Simulation summary

- B2 OsAl: DFT-r2SCAN (remark: not checked against measurements) G/A (ballistic) across (001) 1.26 ×10¹⁵ S/m², G/A (ballistic) across (110) 1.36 ×10¹⁵ S/m², G/A (ballistic) across (111) 1.38 ×10¹⁵ S/m², orientation-averaged ballistic conductance per unit area 1.34 ×10¹⁵ S/m²
- L12 TiRh3: LAK (remark: not checked against measurements) G/A (ballistic) across (001) 1.03 ×10¹⁵ S/m², G/A (ballistic) across (110) 1.02 ×10¹⁵ S/m², G/A (ballistic) across (111) 1.05 ×10¹⁵ S/m², orientation-averaged ballistic conductance per unit area 1.03 ×10¹⁵ S/m²
- tetragonal YRh2Si2 (space group I4/mmm), at the r2SCAN equilibrium geometry: DFT-HSE06 G/A (ballistic) across (001) 0.562 ×10¹⁵ S/m², G/A (ballistic) across (100) 0.402 ×10¹⁵ S/m², G/A (ballistic) across (110) 0.386 ×10¹⁵ S/m², G/A (ballistic) across (101) 0.426 ×10¹⁵ S/m², G/A (ballistic) across (111) 0.410 ×10¹⁵ S/m²
- NiAs-type CuSn: RPBE (remark: not checked against measurements) G/A (ballistic) across (0001) 0.793 ×10¹⁵ S/m², G/A (ballistic) across (10-10) 0.835 ×10¹⁵ S/m², G/A (ballistic) across (11-20) 0.842 ×10¹⁵ S/m², G/A (ballistic) across (10-11) 0.807 ×10¹⁵ S/m², orientation-averaged ballistic conductance per unit area 0.808 ×10¹⁵ S/m²
- hexagonal HfPtGa (space group P-62c), at the r2SCAN equilibrium geometry: DFT-PBEsol G/A (ballistic) across (0001) 0.327 ×10¹⁵ S/m², G/A (ballistic) across (10-10) 0.119 ×10¹⁵ S/m², G/A (ballistic) across (11-20) 0.124 ×10¹⁵ S/m², G/A (ballistic) across (10-11) 0.231 ×10¹⁵ S/m²
- cubic HfIr3 (space group Pm-3m), at the r2SCAN equilibrium geometry: DFT-r2SCAN G/A (ballistic) across (001) 0.905 ×10¹⁵ S/m², G/A (ballistic) across (110) 0.874 ×10¹⁵ S/m², G/A (ballistic) across (111) 0.882 ×10¹⁵ S/m²
- orthorhombic AuTe2I (space group Pmma), r2SCAN-relaxed structure, b < c < a: DFT-HSE06 (remark: without dispersion, so weakly bound layers or chains may lie too far apart; its Fermi surface is small, so slight doping could change this greatly) G/A (ballistic) across (001) 0.0141 ×10¹⁵ S/m², G/A (ballistic) across (100) 0.0103 ×10¹⁵ S/m², G/A (ballistic) across (010) 0.0235 ×10¹⁵ S/m², G/A (ballistic) across (110) 0.0229 ×10¹⁵ S/m², G/A (ballistic) across (101) 0.0139 ×10¹⁵ S/m², G/A (ballistic) across (011) 0.0210 ×10¹⁵ S/m²
- cubic LiPt2 (space group Fd-3m), at the r2SCAN equilibrium geometry: DFT-r2SCAN G/A (ballistic) across (001) 0.599 ×10¹⁵ S/m², G/A (ballistic) across (110) 0.598 ×10¹⁵ S/m², G/A (ballistic) across (111) 0.551 ×10¹⁵ S/m²
- orthorhombic Ti3Rh5 (space group Pbam), after r2SCAN structural relaxation, unit cell with c < a < b: DFT-HSE06 G/A (ballistic) across (111) 0.380 ×10¹⁵ S/m²
- A7 phosphorus, at the r2SCAN equilibrium geometry: LAK (remark: without dispersion, so weakly bound layers or chains may lie too far apart) G/A (ballistic) across (0001) 0.116 ×10¹⁵ S/m², G/A (ballistic) across (10-10) 0.149 ×10¹⁵ S/m², G/A (ballistic) across (11-20) 0.152 ×10¹⁵ S/m², G/A (ballistic) across (10-11) 0.149 ×10¹⁵ S/m²
- CaCu5-type LaCu5: DFT-r2SCAN (remark: not checked against measurements) G/A (ballistic) across (0001) 0.914 ×10¹⁵ S/m², G/A (ballistic) across (10-10) 0.587 ×10¹⁵ S/m², G/A (ballistic) across (11-20) 0.600 ×10¹⁵ S/m², G/A (ballistic) across (10-11) 0.842 ×10¹⁵ S/m², orientation-averaged ballistic conductance per unit area 0.744 ×10¹⁵ S/m²
- hexagonal Zr5Sn3 (space group P63/mcm), at the r2SCAN equilibrium geometry: DFT-HSE06 G/A (ballistic) across (0001) 0.291 ×10¹⁵ S/m², G/A (ballistic) across (10-10) 0.206 ×10¹⁵ S/m², G/A (ballistic) across (11-20) 0.210 ×10¹⁵ S/m², G/A (ballistic) across (10-11) 0.271 ×10¹⁵ S/m²